First-principles data

ordered Al0.75In0.25P (P-43m, cubic), P-42m site ordering / MACE-MPA-0 (machine-learned potential) / energy relative to the ordered P-43m structure: 0.000 meV per atom
Zn3HgTe4 (P-43m), P-42m order / Stillinger-Weber (force field) / energy relative to the ordered P-43m structure: 0.000 meV per atom